r²SCAN+rVV10 gives the reaction O-H* + Ru(C6H6)(chd) → O-Ru(C6H6)(chd·H)* (Ru(C6H6)(chd) = (benzene)(1,3-cyclohexadiene)ruthenium) on amorphous SiO2 surface bearing 4.1 OH groups per nm² (1.45 nm² supercell) (remark: one patch of a glass that a learned potential made; the slab has a lower form) a product-state length of the newly formed H–C bond of 1.09 Å and a product-state length of the newly formed Ru–O bond of 2.16 Å. r²SCAN+rVV10 predicts that the reaction Mo(C6H6)* + H2 → MoH(C6H6·H)* on amorphous Al2O3 (7.2 OH/nm²) after the reaction Mo(C6H6)2 → Mo(C6H6)* + C6H6 (1.11 nm² supercell) (remark: one patch of a glass that a learned potential made; the precursor's own reaction is doubtful; the slab has a lower form) has a product-state length of the newly formed H–C bond of 1.09 Å and a product-state length of the newly formed Mo–H bond of 1.76 Å. r²SCAN+rVV10 gives the reaction BH2* → BH* + H* (decomposition of an adsorbed fragment; the group's H moves to a surface C atom that is two bonds from its site) at two neighbouring top atoms (C-BH2 and bare C) on 4H-polytype SiC(000-1) otherwise covered by H (0.98 nm² surface cell) a bond distance of the new H-C bond in the product state of 1.10 Å.